Calculated properties

crystal; space group; theory; remark; mixing energy relative to SnTe and SnS in the Fm-3m structure [meV atom⁻¹]
ordered SnTe0.25S0.75; Pm-3m; r2SCAN meta-GGA; doubtful: the cell and its end members may not have kept one structure; 73.41